Calculated properties

Compound	Space group	Case	Method	Density of states within about 0.4 eV of the Fermi level [states/eV per atom]	Energy relative to the unstrained cell [meV/atom]	Mean in-plane stress, positive in tension [GPa]
MoAsI	Pnma	biaxial ε∥ = -0.5%, (001) plane	PBE+D3(BJ)	0.582	0.604	-0.821